r2SCAN meta-GGA run on SrGeN2 (P21/c) finished: E_form = -0.70 eV per atom